Task: estimate the HSE06//r2SCAN+rVV10 result for the reaction O(surface) + 2 HCl(g) → 2 Cl(surface) + H2O(g) on hexagonal La₂O₃(0001), clean at the outset, after O→Cl exchange of 5.8 O per nm² with 2 Cl per O removed (lateral cell area of 1.20 nm²) (remark: not checked against measurements; a rebuilt layer, which a real surface needn't reach).
Answer: average ΔE of reaction over the coverage range from zero to the present coverage -2.90 eV and mean energy of reaction for raising the coverage from 3.3 per nm² to this value -2.64 eV

Q: What does r2SCAN+rVV10 give for the reaction 1/2 O2(g) → O(surface) on O adsorbed on clean InP(110), coverage 8.2 nm⁻² (lateral cell area of 1.47 nm²) (remark: this method missed its lab check on metals; a rebuilt layer, which a real surface needn't reach)?
A: The average ΔE of reaction over the coverage range from zero to the present coverage is -3.10 eV and the mean energy of reaction for raising the coverage from 4.1 per nm² to this value is -3.12 eV.

Task: estimate the RPBE//r2SCAN+rVV10 result for the reaction HF(g) → F(surface) + 1/2 H2(g) on F adsorbed on clean HfN(100), coverage 2.5 nm⁻² (lateral cell area of 0.81 nm²) (remark: not checked against measurements).
Answer: average ΔE of reaction over the coverage range from zero to the present coverage -2.27 eV

Q: What does r2SCAN+rVV10 give for the reaction NH3(g) → N(surface) + 3/2 H2(g) on bare Rh(100) following nitrogen adsorption, 3.5 × 10¹⁴ cm⁻² N added (lateral cell area of 1.15 nm²) (remark: this method missed its lab check; its electronic state is in doubt)?
A: The average ΔE of reaction over the coverage range from zero to the present coverage is 0.29 eV.

Task: estimate the RPBE//r2SCAN+rVV10 result for the reaction O(surface) + 2 HBr(g) → 2 Br(surface) + H2O(g) on initially clean m-WO₃(001) after O → 2 Br exchange at 3.7 O sites per nm² (lateral cell area of 1.08 nm²) (remark: not checked against measurements).
Answer: average ΔE of reaction over the coverage range from zero to the present coverage 0.26 eV and mean energy of reaction for raising the coverage from 2.8 per nm² to this value 0.00 eV

Task: estimate the RPBE//r2SCAN+rVV10 result for the reaction O(surface) + 2 HF(g) → 2 F(surface) + H2O(g) on α-quartz SiO2(0001) with 9.7 F per nm², after replacing 2.1 O per nm² by 2 F each (1.44 nm² cell) (remark: not checked against measurements).
Answer: average ΔE of reaction over the coverage range from zero to the present coverage -0.65 eV and mean energy of reaction for raising the coverage from 1.4 per nm² to this value -0.70 eV

Q: What does rev-vdW-DF2//r2SCAN+rVV10 give for the reaction OH(surface) + HF(g) → F(surface) + H2O(g) on Si(111), with one OH on each top Si atom, after replacing 0.9 OH per nm² by F (1.15 nm² cell) (remark: r2SCAN+rVV10 missed its lab check on metals)?
A: The average ΔE of reaction over the coverage range from zero to the present coverage is -0.30 eV.

Q: What does r2SCAN+rVV10 give for the reaction HCl(g) → HCl(surface, split or whole) on Cu₂O(111) (initially clean) + 14.5 HCl(ads) per nm² (lateral cell area of 1.24 nm²) (remark: not checked against measurements; a rebuilt layer, which a real surface needn't reach)?
A: The average ΔE of reaction over the coverage range from zero to the present coverage is -1.27 eV and the mean energy of reaction for raising the coverage from 9.7 per nm² to this value is -0.97 eV.

Q: What does RPBE//r2SCAN+rVV10 give for the reaction N(surface) + 3 HF(g) → 3 F(surface) + NH3(g) on F/NH-terminated β-Si₃N₄(0001) surface (6.0 F and 6.0 NH per nm²) after replacement of 2.0 N atoms per nm² with 3 F each (lateral cell area of 1.50 nm²) (remark: not checked against measurements; a rebuilt layer, which a real surface needn't reach)?
A: The mean energy of reaction for raising the coverage from 1.3 per nm² to this value is -2.09 eV.

Q: What does RPBE//r2SCAN+rVV10 give for the reaction OH(surface) + 1/2 F2(g) → F(surface) + 1/2 O2(g) + 1/2 H2(g) on Ge(100)-(2×1) with one OH and one H on each dimer, all OH on the same side of the dimer row, after replacing 3.1 OH per nm² by F (lateral cell area of 1.28 nm²) (remark: r2SCAN+rVV10 missed its lab check on metals)?
A: The average ΔE of reaction over the coverage range from zero to the present coverage is -0.66 eV.

Task: estimate the RPBE//r2SCAN+rVV10 result for the reaction 1/2 Cl2(g) → Cl(surface) on initially bare Pd(111), after adsorbing 3.8 Cl per nm² (0.79 nm² cell) (remark: r2SCAN+rVV10 missed its lab check; its electronic state is in doubt; r2SCAN+rVV10's magnetism here may be an artefact).
Answer: average ΔE of reaction over the coverage range from zero to the present coverage -1.28 eV and mean energy of reaction for raising the coverage from 1.3 per nm² to this value -1.26 eV

Task: estimate the RPBE//r2SCAN+rVV10 result for the reaction NH3(g) → N(surface) + 3/2 H2(g) on bare Ru(101̄0) following nitrogen adsorption, 8.7 × 10¹⁴ cm⁻² N added (lateral cell area of 0.92 nm²) (remark: r2SCAN+rVV10 missed its lab check; r2SCAN+rVV10's magnetism here may be an artefact).
Answer: average ΔE of reaction over the coverage range from zero to the present coverage 0.64 eV

Q: What does rev-vdW-DF2//r2SCAN+rVV10 give for the reaction HF(g) → HF(surface, split or whole) on fluorinated cubic bixbyite Y₂O₃(111) (initial bridging F density 3.1 nm⁻²) at an adsorbed HF coverage of 1.0 nm⁻² (lateral cell area of 1.94 nm²) (remark: not checked against measurements)?
A: The average ΔE of reaction over the coverage range from zero to the present coverage is -2.22 eV and the mean energy of reaction for raising the coverage from 0.5 per nm² to this value is -2.30 eV.

Task: estimate the r2SCAN+rVV10 result for the reaction 1/2 Cl2(g) → Cl(surface) on bare Ir(100) following chlorine adsorption, 10.2 × 10¹⁴ cm⁻² Cl added (lateral cell area of 1.18 nm²) (remark: this method missed its lab check).
Answer: average ΔE of reaction over the coverage range from zero to the present coverage -1.93 eV and mean energy of reaction for raising the coverage from 6.8 per nm² to this value -1.16 eV

Task: estimate the rev-vdW-DF2//r2SCAN+rVV10 result for the reaction HCl(g) → HCl(surface, split or whole) on 0.9 HCl/nm² adsorbed on hydroxylated monoclinic ZrO₂(001) with an initial bridging-OH coverage of 7.5 nm⁻² (lateral cell area of 1.07 nm²) (remark: not checked against measurements).
Answer: average ΔE of reaction over the coverage range from zero to the present coverage -1.36 eV

Task: estimate the r2SCAN+rVV10 result for the reaction HI(g) → I(surface) + 1/2 H2(g) on initially unpassivated 4H-SiC(112̄0) with 1.9 nm⁻² adsorbed I (lateral cell area of 1.07 nm²) (remark: this method missed its lab check on metals).
Answer: average ΔE of reaction over the coverage range from zero to the present coverage -1.53 eV

Task: estimate the r2SCAN+rVV10 result for the reaction Br(g) → Br(surface) on Br adsorbed on clean GaAs(110), coverage 4.4 nm⁻² (lateral cell area of 1.35 nm²) (remark: this method missed its lab check on metals; a rebuilt layer, which a real surface needn't reach).
Answer: average ΔE of reaction over the coverage range from zero to the present coverage -2.85 eV

Task: estimate the r2SCAN+rVV10 result for the reaction O(g) → O(surface) on initially bare Ag(100), after adsorbing 18.1 O per nm² (1.33 nm² cell) (remark: this method missed its lab check; a rebuilt layer, which a real surface needn't reach; the slab may be too thin).
Answer: average ΔE of reaction over the coverage range from zero to the present coverage -3.39 eV

Task: estimate the r2SCAN+rVV10 result for the reaction HF(g) → HF(surface, split or whole) on GaN(10-10), with one F on each top Ga and one H on each top N, after adsorbing 2.0 HF per nm² (0.99 nm² cell) (remark: not checked against measurements).
Answer: average ΔE of reaction over the coverage range from zero to the present coverage -0.62 eV and mean energy of reaction for raising the coverage from 1.0 per nm² to this value -0.63 eV

Q: What does RPBE//r2SCAN+rVV10 give for the reaction HI(g) → I(surface) + 1/2 H2(g) on bare W(110) following iodine adsorption, 4.7 × 10¹⁴ cm⁻² I added (lateral cell area of 0.85 nm²) (remark: r2SCAN+rVV10 missed its lab check)?
A: The average ΔE of reaction over the coverage range from zero to the present coverage is -1.86 eV.

Q: What does RPBE//r2SCAN+rVV10 give for the reaction 1/2 O2(g) → O(surface) on initially bare Nb(110), after adsorbing 19.6 O per nm² (0.92 nm² cell) (remark: r2SCAN+rVV10 missed its lab check; a rebuilt layer, which a real surface needn't reach)?
A: The average ΔE of reaction over the coverage range from zero to the present coverage is -3.98 eV and the mean energy of reaction for raising the coverage from 13.0 per nm² to this value is -3.95 eV.

Task: estimate the RPBE//r2SCAN+rVV10 result for the reaction HCl(g) → Cl(surface) + 1/2 H2(g) on bare Au(111) following chlorine adsorption, 3.4 × 10¹⁴ cm⁻² Cl added (lateral cell area of 0.87 nm²) (remark: r2SCAN+rVV10 missed its lab check).
Answer: average ΔE of reaction over the coverage range from zero to the present coverage 0.38 eV

Q: What does RPBE//r2SCAN+rVV10 give for the reaction S(g) → S(surface) on bare Al(100) following sulfur adsorption, 3.1 × 10¹⁴ cm⁻² S added (lateral cell area of 1.27 nm²) (remark: r2SCAN+rVV10 missed its lab check; a rebuilt layer, which a real surface needn't reach)?
A: The average ΔE of reaction over the coverage range from zero to the present coverage is -4.54 eV.

Q: What does HSE06//r2SCAN+rVV10 give for the reaction HBr(g) → HBr(surface, split or whole) on HBr-modified α-MoO₃(010) (7.0 molecules/nm² adsorbed on the bare surface) (lateral cell area of 1.29 nm²) (remark: not checked against measurements; a rebuilt layer, which a real surface needn't reach; the slab may be too thin)?
A: The average ΔE of reaction over the coverage range from zero to the present coverage is -0.29 eV and the mean energy of reaction for raising the coverage from 5.4 per nm² to this value is -0.37 eV.